First-principles data

Q: What does PBEsol + non-self-consistent spin-orbit coupling on rescaled r²SCAN geometries give for a free-standing 0.66 nm thick (101) film of Ru2Al3 (space group I4/mmm) (11 atomic layers, both faces Al-terminated and cut 0.58 Å above the next Al layer, 300 K, current along [1-1-1]) (remark: not checked against measurements)?
A: The ballistic conductance per unit width G/W is 3.25 G₀/nm, the Sharvin conductance per unit cross section GSh/A is 0.381 ×10¹⁵ S/m², the ballistic conductance per unit area relative to bulk is 1.20 and the σ/σ_bulk (same constant τ) is 1.07.

Task: estimate the RPBE on rescaled r²SCAN geometries result for a free-standing (0001) nanofilm (thickness 0.45 nm) of Re (space group #194) (at 300 K, for charge transport in the [1-100] direction in a slab of 2 atomic planes) (remark: not checked against measurements).
Answer: ballistic conductance per unit width G/W 8.61 G₀/nm, Sharvin conductance per unit cross section GSh/A 1.48 ×10¹⁵ S/m², ballistic conductance per unit area relative to bulk 1.35 and σ/σ_bulk (same constant τ) 1.23